MgCdSi2S6 in R3; r²SCAN; volumetric mass density: 3.469 g/cm^3; nearest-neighbor distance averaged over all atoms: 2.354 Å; a-axis lattice constant: 6.070 Å; lattice parameter c: 17.34 Å; average distance from Mg to its 6 nearest neighbors: 2.616 Å; average distance from Cd to its 6 nearest neighbors: 2.715 Å
white tin (Sn), biaxially strained by +1% in the (110) plane; r²SCAN; lowest ω_opt(Γ) (< 0 if imaginary): 49.05 1/cm
Ca3AuSn2 in P4/mmm, No. 123; r2SCAN+SOC; volume: 26.4 Å^3/atom
BeMg3TeS3 in R3m; HSE; calculated Eg^dir: 2.820 eV
MgGeP2O8 in C2/m, No. 12; GGA-PBEsol; bulk elastic modulus: 93 GPa
ScReNi4 in F-43m, No. 216; HSE03; DOS within ~0.2 eV of EF: 0.618 states/eV per atom; spin polarisation of the electronic states near the Fermi level: -58.87 %; highest spin magnetic moment among all atomic sites: 1.818 μB
WMoPt4 in P4/mmm, No. 123, uniaxial strain ∥ [001]: +1.6%; GGA-PBEsol (remark: without LO-TO splitting); highest phonon wavenumber at q = 0 (without LO–TO splitting): 232 1/cm
SrMgZn2 in R3m, No. 160; GGA-PBEsol (remark: doubtful); intraband plasma frequency ωp (E ∥ c): 3.730 eV
W2S3Te in P3m1, No. 156, uniaxial strain ∥ [11-20]: +1%; r2SCAN+rVV10; strain energy per atom: 1.281 meV atom⁻¹; tension-positive uniaxial stress: 2.060 GPa
CaGeF6 in R-3, No. 148; PET-MAD-S 1.6 (machine-learned potential); lowest ω_opt(Γ) (< 0 if imaginary): 99.86 1/cm
Zr6IrPd in I4/mmm, No. 139; rVV10; ΔEf: -0.43 eV per atom
BaSrY4O8 in F-43m; GAM; static k value: 17.5
PbB2Se4 in I422, No. 97; rMS-RPBEl; calculated energy gap: 1.95 eV
LiInTe2 in P-3m1, No. 164, uniaxial strain ∥ [11-20]: -0.75%; DFT-LDA; lowest ω_opt(Γ) (< 0 if imaginary): 89.43 1/cm
SnSe2O6 in P2_1/c, No. 14, biaxially strained by +1.2% in the (100) plane; r²SCAN; volume: 15.3 Å^3/atom
NaLuO2 in P63/mmc; HSE; calculated energy gap: 5.29 eV